First-principles data

[PBEsol on rescaled r2SCAN geometries] tantalum phosphide (TaP) in I4_1md, tetragonal, free-standing (100) slab, 0.66 nm thick,, [010] transport, 4 ML slab, 300 K (remark: not checked against measurements): ballistic conductance per width (Fermi level shifted by -0.2 eV) = 3.33 G₀/nm, ballistic conductance per width (Fermi level shifted by -0.1 eV) = 3.25 G₀/nm, ballistic conductance per width (Fermi level shifted by +0.1 eV) = 3.29 G₀/nm, ballistic conductance per width (Fermi level shifted by +0.2 eV) = 3.95 G₀/nm